DFT results

1. Y3Ir2Pd (space group C2/m), Cd atom occupying a Pd lattice site, 1 in 4: r²SCAN substitution energy 1.29 eV